[r2SCAN] Si (space group Fd-3m), Si-site Nb impurity at the 30-degree Shockley partial dislocation, Burgers vector 1/6⟨112⟩, line along ⟨110⟩, glide plane (111), core structure: glide set, with its core atoms paired along the line, one defect per 15.4 Å of line: dNN(Nb), bulk, q = 0 = 2.51 Å, q_Löwdin(Nb), bulk, defect charge 0 = 0.60 e, Hirshfeld magnetic moment of Nb in the bulk in charge state 0 = 0.73 μB, defect-induced volume change upon relaxation in the bulk, charge 0 = 10.0 Å3